DFT results

Compound  Symmetry  Method  Average volume per atom [Å^3/atom]
rhombohedral In4N3Sb  R3m, no. 160  HSE  19.7